DFT results

We ran BEEF-vdW on rev-vdW-DF2 geometries on an ordered monolayer of the sulfonic acid C12H26O3S (R-SO3H → RSO3* + H*, R = dodecyl, H* on a surface anion) on bare tetragonal SrTiO3(001), TiO2-ended (remark: not checked against measurements; a small difference, which magnifies errors) and found that its reaction energy per additional molecule as coverage goes from 2.20 to 3.30 nm⁻² (negative if favourable) is -3.2 eV and its reaction energy per additional molecule as coverage goes from 3.30 to 4.95 nm⁻² (negative if favourable) is -0.7 eV.
When a defect pair of a F-for-O substitution and a Hf-for-La substitution in hexagonal lanthanum(III) oxide (lowest-energy configuration for each charge state) is calculated with r²SCAN (remark: not checked against measurements), the minimum principal component of the elastic dipole tensor, charge state +2, Fermi level at the valence band maximum (positive for expansion) is -9.1 eV, the elastic dipole P$_{mid}$ (intermediate eigenvalue, positive for outward expansion of the crystal), charge +2, E$_F$ = VBM is -6.7 eV and the largest elastic dipole eigenvalue at charge +2, Fermi energy at the valence-band maximum (positive if the lattice expands) is -1.6 eV.
We ran HISS on an O vacancy with added N near the interface of Al2O3 on GaN(0001) (1.1 Å into the amorphous Al2O3 from interface 2, the N face, (000-1), of GaN against Al2O3) (remark: one site in one model; the defect moves or rebonds away from this site; not checked against measurements) and found that its binding energy with respect to atomic N (positive = exothermic binding), q = 0 → 0 is 6.08 eV, its binding energy with respect to atomic N (positive = exothermic binding), q = -1 → -1 is 8.01 eV, its energy cost of removing the bound N as a free atom with E$_F$ at mid-gap of GaN is 6.08 eV and its BE w.r.t. free N atom (positive = bound, E$_F$ at GaN CB edge) is 7.80 eV.
When a Tc-for-Ge substitution in rutile germanium oxide (P4$_2$/mnm) (charge +1, spin 1, about C2h symmetry, nucleus: Ge with 6 O at 1.85 to 1.91 Å, 3.48 Å from the atom with the most spin, mean of 4 alike) is calculated with r2SCAN on HSE06 geometries (remark: the ground state is unsure; the isotropic part lacks core polarization), the isotropic component of the germanium-73 hyperfine tensor is -2.91 MHz and the anisotropic ⁷³Ge hyperfine coupling constant b (A∥ = a + 2b) is -0.21 MHz.
When InGaZnO4 (R3m) with Ta on 11.1% of the Ga sites (1.4×10²¹ cm⁻³) (crystal with Ga and Zn in separate layers, periodic array of neutral dopants, at the undoped r2SCAN lattice, site symmetry m, no spin-orbit coupling) is calculated with TASK on r2SCAN geometries (remark: not checked against measurements; another form is close in energy, and other methods may prefer it), the height of the Fermi level above the conduction band bottom in the undoped crystal with the same free-electron density and a uniform neutralising background is 1.814 eV.
When the product complex of the gas-phase ligand exchange WBr5 + Al(CH3)3 → W(CH3)Br4 + Al(CH3)2Br (doublet) is calculated with ωB97M-V//ωB97X-D3(BJ) (remark: not checked against measurements; strong spin-orbit coupling is left out), the H − H(separated reactants) at 298 K is -154.6 kJ mol⁻¹.
We ran PBEsol on r2SCAN geometries on a Nb-for-Al substitution in AlSc (Pm-3m) (remark: not checked against measurements) and found that its defect formation energy of dissolved Nb, chemical potentials fixed by bulk Nb and bulk Al is 0.41 eV.
When an O atom (of a hydroxyl; neighbours Zn at 1.99 Å (which has 5 O), In at 2.25 Å (6 O), In at 2.33 Å (5 O); H at 0.988 Å; 0.99 Å from the defect) at interstitial H (charge +1; as a hydroxyl; nearest metals Zn at 2.5 Å, In at 2.8 Å, In at 2.9 Å, In at 2.9 Å and In at 3.0 Å) in amorphous 10:1:1 indium-gallium-zinc oxide (spectral broadening 1 eV, measured ZnO peak used as the energy calibration standard) is calculated with r2SCAN with a full core hole (remark: not checked against measurements; a learned potential made the glass), the maximum cross section σ$_{max}$ of the sole O K-edge absorption peak is 1.27 Mb.
When a near-interface O vacancy holding 2 H atoms at Al$_2$O$_3$ on (0001)-oriented 4H-SiC (depth 0.8 Å from interface 1 into amorphous Al$_2$O$_3$, 4H-SiC Si face (0001)) is calculated with HSE (remark: one site in one model; this method missed its lab check), the E$_t$ − E$_v$ (+2/0), 4H-SiC is 1.85 eV.
When an O atom (bonded to 3 In and 1 Ga at 1.87 to 2.23 Å) in amorphous In-Ga-Zn oxide (In:Ga:Zn = 2:1:3) (defect-free, quenched sample 3) is calculated with r²SCAN (remark: such values missed their lab check; a learned potential made the glass), the C_Q (e²qQ/h) of ¹⁷O is 3.53 MHz and the η (EFG) is 0.46.
We ran RPBE at r2SCAN's lattice on a defect pair of a Si-for-Al substitution and a Si-for-Al substitution in alpha-aluminium oxide (R-3c) (defect charge -2, C3 point symmetry) and found that its mean Si–O distance (defect Si to 3 O neighbours) is 1.644 Å.
We ran RPBE on r2SCAN geometries on the recoil ejection of SiI from the surface of Si(111) with singly terminated top-layer atoms (7.8 per nm² carrying I instead of H, any others keeping H) (whole SiI group kicked along the outward surface normal, 3 Si–Si bonds to the surface, group's Si atom 2.45 Å below the topmost atom, 1.15 nm² cell, 0 K) (remark: the same calculation in r2SCAN missed its lab check on differences between elements' cohesive energies) and found that its unrelaxed removal energy of neutral SiI (all atoms fixed) is 4.33 eV.
We ran DD-RSH-CAM on a vanadium-for-Pb substitution in Pb$_2$ZrTiO$_6$ (lead zirconate titanate 50/50) (R3m) (substitutional site 3a, coordination number 9 with O ligands, mean bond length at the site 2.77 Å) and found that its nearest-neighbour V–O distance, charge state +3 is 1.54 Å, its V off-site displacement, q = +3 is 1.13 Å, its nearest-neighbour V–O distance, charge state +1 is 1.93 Å, its V off-site displacement, q = +1 is 0.86 Å, its nearest-neighbour V–O distance, charge state 0 is 2.00 Å and its V off-site displacement, q = 0 is 0.71 Å.
We ran PBEsol on HSE06 geometries on a Ga dangling bond (backed by three N) with added Cl (charge +2; at the interface at the Ga face (0001) of GaN; nearest its centre are Cl at 1.2 Å, Ga at 1.2 Å and O at 2.1 Å) in a stack of Al$_2$SiO$_5$-on-GaN heterostructure with (0001) substrate orientation (remark: atoms' shifts narrowly missed their lab check; one small model of the interface; includes a wider rearrangement of the stack; atoms move off their sites) and found that its defect-induced initial-state Ga 2p core-level shift for one atom 1.2 Å from the defect center is 1.38 eV, its defect-induced initial-state O 1s core-level shift for one atom 2.1 Å from the defect center is 1.99 eV, its defect-induced initial-state N 1s core-level shift for one atom 2.4 Å from the defect center is 0.76 eV, its initial-state contribution to the defect-induced N 1s binding-energy shift ΔE$_B$, averaged over 2 atoms at a distance of 2.5 Å from the defect center is 0.79 eV, its defect-induced initial-state O 1s core-level shift for one atom 2.9 Å from the defect center is 0.76 eV and its defect-induced initial-state Ga 2p core-level shift for one atom 3.2 Å from the defect center is 0.69 eV.
When an O atom (bonded to C, and to Ti of the surface) of intact adsorbed HCOOH on chlorinated rutile TiO2(110), with 2.6 terminal Cl and 2.6 bridging Cl per nm² (adsorption density 0.87 nm⁻²) is calculated with r2SCAN+rVV10, the bond distance R(O–C) is 1.23 Å, the oxygen–titanium bond distance to the surface is 2.05 Å and the height along the surface normal, measured from the adsorbate-free slab's topmost heavy atom is -0.5 Å.
When a defect pair of a Sc-for-Hf substitution and a Sc-for-Hf substitution in monoclinic hafnium dioxide (charge -1, spin 1/2, about C1 symmetry, nucleus: Hf with 7 O at 2.04 to 2.23 Å, 2.21 Å from the atom with the most spin) is calculated with PBEsol on HSE06 geometries (remark: this charge is never the stable one), the N↑ − N↓ in the atom's Voronoi cell is -0.010 electrons.